First-principles data

rock-salt BaS in Fm-3m by HSE06+D3 (remark: of the electrons alone, at long wavelengths) => refractive index 2.09, birefringence 0.000 [experimental value: refractive index = 2.155 (at 589 nm, 298 K)]
bismuthinite (bismuth sulfide), based on the r²SCAN-rVV10 crystal structure by r2SCAN+rVV10 with independent particles and r2SCAN+rVV10's gap (remark: at long wavelengths) => refractive index 3.57, birefringence 0.312